DFT results

r²SCAN run on Ni2PtF8 (C2/m) (remark: not the ground state; doubtful) finished: directionally averaged hole effective mass (harmonic mean) = 7.027 mₑ
r²SCAN run on AgAlMg2Se4 (No. 121) finished: directionally averaged hole effective mass (harmonic mean) = 1.619 mₑ
optB88-vdW run on AlGaNSb (No. 9) (remark: doubtful) finished: directionally averaged hole effective mass (harmonic mean) = 1.561 mₑ
r²SCAN run on Pb4Se5Sn (No. 71) (remark: doubtful) finished: directionally averaged hole effective mass (harmonic mean) = 0.106 mₑ
r²SCAN run on Pb2TeO5 (C2/m) finished: directionally averaged hole effective mass (harmonic mean) = 1.481 mₑ, frequency of the highest optical mode at Γ in the computed cell = 784.6 cm⁻¹
DFT-LDA run on O6SnTi2 (No. 162) finished: directionally averaged hole effective mass (harmonic mean) = 1.221 mₑ
DFT-LDA run on CaPb4S5 (No. 71) finished: directionally averaged hole effective mass (harmonic mean) = 0.188 mₑ, isotropic shear modulus μ (Hill approximation) = 35.70 GPa, Hill-averaged Young's modulus = 90.62 GPa, Poisson's ratio from the Hill-averaged bulk and shear moduli = 0.269, polycrystalline longitudinal sound velocity = 4.049 km s⁻¹
DFT-LDA run on F2NbS2 (No. 2) (remark: doubtful) finished: directionally averaged hole effective mass (harmonic mean) = 3.266 mₑ
r²SCAN run on Ga2BN2P (Imm2) finished: directionally averaged hole effective mass (harmonic mean) = 0.350 mₑ, isotropic shear modulus μ (Hill approximation) = 118.6 GPa, Hill-averaged Young's modulus = 291.6 GPa, Poisson's ratio from the Hill-averaged bulk and shear moduli = 0.230, polycrystalline longitudinal sound velocity = 8.228 km s⁻¹, isotropic aggregate V_S = 4.875 km s⁻¹
r²SCAN run on Al2GeS (No. 122) finished: directionally averaged hole effective mass (harmonic mean) = 0.553 mₑ
HSE06+D3 run on B4Te3SeS4 (P1) finished: directionally averaged hole effective mass (harmonic mean) = 0.561 mₑ
GGA-PBEsol run on aluminum vanadate (No. 12) (remark: doubtful) finished: directionally averaged hole effective mass (harmonic mean) = 3.077 mₑ
r2SCAN+D3(BJ)-ATM run on LiAuH2 (R-3m) finished: directionally averaged hole effective mass (harmonic mean) = 0.115 mₑ
GGA-PBEsol run on BaRa3Te4 (No. 221) finished: directionally averaged hole effective mass (harmonic mean) = 0.367 mₑ, isotropic shear modulus μ (Hill approximation) = 16.43 GPa, Hill-averaged Young's modulus = 41.80 GPa, frequency of the highest optical mode at Γ in the computed cell = 92.95 cm⁻¹, enthalpy of mixing ΔH_mix from the Fm-3m end members RaTe and BaTe = 5.194 meV per atom, Poisson's ratio from the Hill-averaged bulk and shear moduli = 0.272
r2SCAN+rVV10 run on CrGaS3 (No. 36) finished: directionally averaged hole effective mass (harmonic mean) = 1.443 mₑ, maximum spin magnetic moment on a single atom = 3.038 Bohr magnetons
SG4 run on Cs3O4Tc (No. 121) (remark: doubtful) finished: directionally averaged hole effective mass (harmonic mean) = 3.804 mₑ
HSE run on AlBi3Cs3Ga2H3 (No. 146) finished: directionally averaged hole effective mass (harmonic mean) = 0.080 mₑ, enthalpy of mixing ΔH_mix from the P3m1 end members CsGaBiH and CsAlBiH = 1.316 meV per atom
vdW-DF3-opt2 run on AsO8VY2 (No. 82) (remark: doubtful) finished: directionally averaged hole effective mass (harmonic mean) = 2.364 mₑ
r²SCAN run on Ge2HfO8Sn (No. 44) finished: directionally averaged hole effective mass (harmonic mean) = 1.590 mₑ
r2SCAN-L run on CdKO2Rb (No. 107) finished: directionally averaged hole effective mass (harmonic mean) = 2.368 mₑ
r2SCAN+D3(BJ) run on W2S3Te (C2/m), sheet, 2 layers finished: directionally averaged hole effective mass (harmonic mean) = 0.732 mₑ
TM run on Cd4HgS4Se (Imm2) finished: directionally averaged hole effective mass (harmonic mean) = 0.261 mₑ
BEEF-vdW run on O8SiSrV2 (No. 147) (remark: doubtful) finished: directionally averaged hole effective mass (harmonic mean) = 1.877 mₑ
r2SCAN+D3(BJ) run on SSb2Te2 (No. 166) (remark: doubtful: the gap is so narrow that the bands may be inverted) finished: directionally averaged hole effective mass (harmonic mean) = 0.104 mₑ
r²SCAN run on AlN6Sc5 (No. 65) finished: directionally averaged hole effective mass (harmonic mean) = 0.345 mₑ
r2SCAN+D3(BJ) run on CaMgP2Te6 (No. 146) (remark: doubtful) finished: directionally averaged hole effective mass (harmonic mean) = 0.843 mₑ
GGA-PBEsol run on Na2Tl3Br5 (C2/m) finished: directionally averaged hole effective mass (harmonic mean) = 0.979 mₑ, isotropic shear modulus μ (Hill approximation) = 8.30 GPa, Hill-averaged Young's modulus = 21.73 GPa, Poisson's ratio from the Hill-averaged bulk and shear moduli = 0.310, polycrystalline longitudinal sound velocity = 2.322 km s⁻¹
r2SCAN+rVV10 run on As2GeTe4 (No. 166) (remark: doubtful: the gap is so narrow that the bands may be inverted) finished: directionally averaged hole effective mass (harmonic mean) = 0.156 mₑ
r²SCAN run on ordered Sc0.25In0.25Al0.5N (No. 12) (remark: doubtful) finished: directionally averaged hole effective mass (harmonic mean) = 0.570 mₑ
DFT-LDA run on AsClSe (No. 156), atomically thin sheet, 2L finished: directionally averaged hole effective mass (harmonic mean) = 0.827 mₑ
EV93 run on O12Se3W (No. 148) finished: directionally averaged hole effective mass (harmonic mean) = 2.391 mₑ
r²SCAN run on ordered Li2Ba0.5Sr0.5O2 (No. 12) (remark: doubtful) finished: directionally averaged hole effective mass (harmonic mean) = 1.507 mₑ